At the HISS level, the (110) surface of Sc2Cu2Sn in Cmmm (7.9 Å film) shows a work function Φ of 3.26 eV.
According to PBEsol, the (112̄0) facet of Ni₃CoFe in R3m, no. 160 (4.9 Å film) has a work function Φ of 4.49 eV.
According to PBEsol, a neutral Cu vacancy (site 2 of 2) in Ba2Cu3O5 in Cmmm (50-atom cell) has a density of states within about 0.4 eV of the Fermi energy of 0.317 states/eV per atom.
At the r2SCAN level, a neutral vacant tellurium site (VTe) (site 1 of 2) in SnY₄PTe₂ in P2/m, no. 10 (32-atom cell) shows a mean radial shift ⟨Δr⟩ of the defect's first neighbours (negative if inward) of 0.030 Å and a maximum atomic displacement in the host lattice of 0.057 Å.
According to r2SCAN, a free-standing 2D crystal of TaZr₂Se₆ in C2/m, no. 12 (2 layers) has a density of states within about 0.2 eV of the Fermi energy of 0.336 states/eV per atom.
According to PBEsol+D3(BJ), the (100) facet of ordered Ga₀.₄Al₀.₆P in C2, no. 5 (12.9 Å film) (remark: doubtful: it includes the strain energy of another functional's geometry) has a surface energy per unit area of 1.87 J/m^2.
At the LDA level, Sn₂Cr₂AgCuSe₈ in Imm2, no. 44 (remark: doubtful: it includes the strain energy of another functional's geometry) shows a formation energy of -0.30 eV per atom.
According to r2SCAN, the (110) facet of In₂GeSTe₂ in I4mm, no. 107 (8.9 Å film) (remark: doubtful: the cell's symmetry or starting geometry may have kept it from a lower structure) has a surface energy per unit area of 0.15 J/m^2.
At the HSE06 level, a (010)-oriented slab of PdTi (about 11 Å thick (on the ordered crystal's own axes)) shows a density of states within about 0.2 eV of the Fermi energy of 0.795 states/eV per atom.
At the vdW-DF-cx level, MnHf₄ in I4/m, no. 87 shows a computed E_gap of 0.00 eV.
At the PBEsol level, Mn₂WReTa₄ in Pmm2, no. 25 shows an average volume per atom of 15.1 Å³/atom.
At the r2SCAN level, a substitutional carbon impurity at the nitrogen site (CN) (site 2 of 3) in Ca₃N₂ in C2/m, no. 12 (1 in 12) shows a M_tot per cell of 1 μ_B.
According to PBEsol, the (100) facet of Fe₃Mn₂ in C2/m, no. 12 (11.5 Å film) has a mean NN distance of 2.380 Å, a slab thickness d between the centres of the outermost atoms of 10.21 Å and a minimum distance between any two atoms of 2.373 Å.
According to r2SCAN, the (001) facet of Sn₂CuAu₂Ni in Immm, no. 71 (12.7 Å film) has a mean NN distance of 2.670 Å, a slab thickness d between the centres of the outermost atoms of 10.27 Å and a minimum distance between any two atoms of 2.605 Å.
At the r2SCAN level, the neutral argon interstitial (Arᵢ) in Cd₅Rh₂ in Pbam, no. 55 (28-atom cell, Rh-rich) shows a formation energy of 4.17 eV.
At the r2SCAN+D3(BJ) level, a substitutional arsenic impurity at the sulfur site (AsS) (site 1 of 3) in wurtz-stannite CdCu₂SiS₄ (1 in 16) (remark: doubtful: the moment doesn't fit the electron count, so bands are partly filled on this k-mesh) shows a M_tot per cell of 0.892 μ_B and a highest spin moment of any atom of 0.143 μ_B.